Simulation summary

orthorhombic K2NaFeO3 in #67 by r2SCAN+U and HSE06 => strongest infrared line wavenumber 591 cm-1, maximum IR mode intensity 665 km/mol, total IR intensity 2971 km/mol, maximum polar-mode LO frequency ω_LO 734 cm-1
ZnMnO2 in Pna21 by r2SCAN+U and HSE06 => strongest infrared line wavenumber 373 cm-1, maximum IR mode intensity 699 km/mol, total IR intensity 2032 km/mol, maximum polar-mode LO frequency ω_LO 578 cm-1
tetragonal Cu2MnGeS4 in #121 by r2SCAN and HSE06 => strongest infrared line wavenumber 362 cm-1, maximum IR mode intensity 548 km/mol, total IR intensity 1704 km/mol, maximum polar-mode LO frequency ω_LO 387 cm-1
Hg3Te2Cl2 in I213 by r2SCAN+rVV10 and r2SCAN => strongest infrared line wavenumber 94 cm-1, maximum IR mode intensity 420 km/mol, total IR intensity 918 km/mol, maximum polar-mode LO frequency ω_LO 186 cm-1
GeBr2F10 in P21/c by r2SCAN+rVV10 and r2SCAN => strongest infrared line wavenumber 491 cm-1, maximum IR mode intensity 654 km/mol, total IR intensity 3513 km/mol, maximum polar-mode LO frequency ω_LO 731 cm-1
tetragonal CaLaAlO4 in #107 by r2SCAN meta-GGA => strongest infrared line wavenumber 178 cm-1, maximum IR mode intensity 1679 km/mol, total IR intensity 5997 km/mol, maximum polar-mode LO frequency ω_LO 778 cm-1
monoclinic Na2CuP4O12 in #15 by r2SCAN and HSE06 => strongest infrared line wavenumber 888 cm-1, maximum IR mode intensity 2520 km/mol, total IR intensity 12116 km/mol, maximum polar-mode LO frequency ω_LO 1323 cm-1
hexagonal Nd4MnOSe6 in #186 by r2SCAN and PBEsol+U => strongest infrared line wavenumber 381 cm-1, maximum IR mode intensity 1431 km/mol, total IR intensity 5660 km/mol, maximum polar-mode LO frequency ω_LO 406 cm-1
trigonal AgInP2Se6 in #163 by r2SCAN+rVV10 and r2SCAN => strongest infrared line wavenumber 427 cm-1, maximum IR mode intensity 1156 km/mol, total IR intensity 1970 km/mol, maximum polar-mode LO frequency ω_LO 446 cm-1
monoclinic Cu2(PO4)F in #15 by r2SCAN and HSE06 => strongest infrared line wavenumber 1069 cm-1, maximum IR mode intensity 898 km/mol, total IR intensity 5262 km/mol, maximum polar-mode LO frequency ω_LO 1159 cm-1
rhombohedral Li2TaNbO6 in #146 by r2SCAN meta-GGA => strongest infrared line wavenumber 580 cm-1, maximum IR mode intensity 4088 km/mol, total IR intensity 15047 km/mol, maximum polar-mode LO frequency ω_LO 902 cm-1
monoclinic zinc borate phosphate (Zn3(BO3)(PO4)) in #8 by r2SCAN meta-GGA => strongest infrared line wavenumber 1216 cm-1, maximum IR mode intensity 1445 km/mol, total IR intensity 8302 km/mol, maximum polar-mode LO frequency ω_LO 1329 cm-1
monoclinic magnesium pyrovanadate (Mg2V2O7) in #15 by r2SCAN meta-GGA => strongest infrared line wavenumber 717 cm-1, maximum IR mode intensity 3231 km/mol, total IR intensity 10005 km/mol, maximum polar-mode LO frequency ω_LO 1024 cm-1
monoclinic CaCoTeO6 in #5 by r2SCAN+U and HSE06 => strongest infrared line wavenumber 508 cm-1, maximum IR mode intensity 1235 km/mol, total IR intensity 5759 km/mol, maximum polar-mode LO frequency ω_LO 744 cm-1
orthorhombic iron(III) antimonate (FeSbO4) in #65 by r2SCAN+U and HSE06 => strongest infrared line wavenumber 410 cm-1, maximum IR mode intensity 1937 km/mol, total IR intensity 5612 km/mol, maximum polar-mode LO frequency ω_LO 794 cm-1
C-type samarium(III) oxide by r2SCAN meta-GGA => strongest infrared line wavenumber 263 cm-1, maximum IR mode intensity 1772 km/mol, total IR intensity 4172 km/mol, maximum polar-mode LO frequency ω_LO 582 cm-1
monoclinic Ba3SrMg2Si4O14 in #8 by r2SCAN meta-GGA => strongest infrared line wavenumber 974 cm-1, maximum IR mode intensity 2561 km/mol, total IR intensity 14233 km/mol, maximum polar-mode LO frequency ω_LO 1059 cm-1
orthorhombic Mg2CdS3 in #43 by r2SCAN meta-GGA => strongest infrared line wavenumber 347 cm-1, maximum IR mode intensity 321 km/mol, total IR intensity 2065 km/mol, maximum polar-mode LO frequency ω_LO 407 cm-1
SrPdP2O7 in Imma by r2SCAN meta-GGA => strongest infrared line wavenumber 985 cm-1, maximum IR mode intensity 1651 km/mol, total IR intensity 6653 km/mol, maximum polar-mode LO frequency ω_LO 1262 cm-1
orthorhombic Rb3Co(NO3)Cl4 in #62 by r2SCAN+U and HSE06 => strongest infrared line wavenumber 1408 cm-1, maximum IR mode intensity 832 km/mol, total IR intensity 2477 km/mol, maximum polar-mode LO frequency ω_LO 1429 cm-1
triclinic Gd3(BO3)S3 in #2 by r2SCAN and PBEsol => strongest infrared line wavenumber 1300 cm-1, maximum IR mode intensity 1895 km/mol, total IR intensity 7681 km/mol, maximum polar-mode LO frequency ω_LO 1334 cm-1
tetragonal BeZnGe2As4 in #82 by r2SCAN meta-GGA => strongest infrared line wavenumber 474 cm-1, maximum IR mode intensity 449 km/mol, total IR intensity 1224 km/mol, maximum polar-mode LO frequency ω_LO 512 cm-1
tetragonal K2PdH4 in #139 by r2SCAN meta-GGA => strongest infrared line wavenumber 1530 cm-1, maximum IR mode intensity 3404 km/mol, total IR intensity 3964 km/mol, maximum polar-mode LO frequency ω_LO 1606 cm-1
tetragonal GdCuOSe in #129 by r2SCAN and HSE06 => strongest infrared line wavenumber 345 cm-1, maximum IR mode intensity 1326 km/mol, total IR intensity 2489 km/mol, maximum polar-mode LO frequency ω_LO 567 cm-1